Calculated properties

According to DFT (PBEsol), the neutral Hg vacancy in CdHgZn2S4 (space group P-42m, #111) (pure-element reservoirs, 32-atom supercell) (remark: doubtful) has a formation energy of 2.75 eV. At the DFT-LDA level, BaSrAg2Au2Sn2Se8 (space group P2) shows a calculated band gap of 0.39 eV. At the HSE06 hybrid DFT level, WMoCr (space group P3m1, #156) shows a calculated band gap of 0.00 eV. According to optB88-vdW, a W atom occupying a Nb lattice site (site 2 of 2) in HfNb2Mo3N6 (space group P312, #149) (site fraction 1/6) has a density of states within about 0.4 eV of the Fermi level of 0.400 states/eV per atom. According to r2SCAN meta-GGA, the neutral Pb vacancy (next to 4 S and 2 Se) in Pb3Sn2SSe4 (space group I4/mmm, #139) (supercell size: 30 atoms) (remark: doubtful: the cell, or its vacuum, may be too small for this result) has a mean outward shift of the defect site's first shell of neighbours of 0.018 Å. According to HSE06 hybrid DFT, the neutral Zr vacancy in Zr2TiGe2 (space group P4/mbm, #127) (pure-element reservoirs, 30-atom supercell) (remark: doubtful: it includes the strain energy of another functional's geometry) has a formation energy of 3.83 eV. According to HSE06 hybrid DFT, Be2Zn3SSe4(100) surface (space group I-4m2, #119) (thickness t = 5.7 Å) has a calculated band gap of 2.49 eV. According to PBEsol+DMFT, a vanadium atom occupying a Pt lattice site in CuAu-I-type PtMn (site fraction 1/16) has a largest lasting moment of a d shell in the paramagnet of 3.682 μB and a largest instantaneous moment of a d shell of 3.825 μB. According to HSE06 hybrid DFT, BaTiO3 (space group C2221, #20) has a calculated widest gap near the Fermi level of 3.609 eV and a calculated gap between filled and empty levels of 3.609 eV. Experiment gives BaTiO3 (tetragonal, P4mm) a band gap of 3.2 eV. According to r2SCAN meta-GGA, Cu substituting for Ni in NiAl7 (space group Fm-3m) (1 in 4) has a density of states within about 0.4 eV of the Fermi level of 0.381 states/eV per atom. At the r2SCAN meta-GGA level, the neutral Bi vacancy in Sc8Bi3AsTe4 (space group R-3m, #166) (supercell size: 32 atoms) shows a mean outward shift of the defect site's first shell of neighbours of -0.086 Å and a largest shift of a host atom of 0.102 Å. At the HSE06 hybrid DFT level, an In atom occupying a Ge lattice site (6-fold site) in Ta10Ge7 (space group P-31m, #162) (site fraction 1/14) shows a substitution energy of 2.79 eV. According to DFT (PBEsol), Si5Ge2CSn2 (space group Cm, #8) has a volume of 20.5 Å³ per atom. According to HSE06 hybrid DFT, a Ni atom occupying a Fe lattice site in monoclinic FeAsO4 (space group P21/c, #14) (site fraction 1/8) (remark: not the ground state; doubtful: a missing or small moment may come from starting with too little spin, or none) has a net spin moment of the cell of 36 μB. At the rVV10 level, Ti2S2SeTe (space group Pm, #6) shows a volume of 22.9 Å³ per atom. According to r2SCAN0, CdAl4As4S (space group Cm, #8) has an onset of strong absorption (10 per μm) of 4.321 eV, a reflectance at 589 nm of 21.00 %, a refractive index at 589 nm of 2.691, an extinction coefficient at 589 nm of 0.000, a refractive index at 193 nm of 2.662 and an extinction coefficient at 193 nm of 2.975.